Computed values

RuPtZnAl intermetallic (space group F-43m, cubic) / PET-MAD-S 1.6 (machine-learned potential) / volume 14 Å³/atom
Co2NiGa3 intermetallic (space group P4/mmm, tetragonal) / PBEsol+DMFT / largest lasting moment of a d shell in the paramagnet 0.186 μB / largest instantaneous moment of a d shell 1.373 μB / mass enhancement of the quasiparticles 1.399
C15 Cr2Nb, bismuth replacing chromium (Bi_Cr), substituted fraction x = 1/16 / LDA (remark: doubtful: it includes the strain energy of another functional's geometry) / substitution energy 1.6 eV
lanthanum zinc germanide LaZn3Ge (space group Fmm2, orthorhombic) / PBEsol / density of states within about 0.4 eV of the Fermi level 0.281 states/eV per atom / shear modulus (Hill average) 54.55 GPa / Young's modulus (Hill average) 134.7 GPa / Poisson's ratio (Hill average) 0.234 / longitudinal speed of sound in a polycrystal 4.660 km/s / transverse speed of sound in a polycrystal 2.745 km/s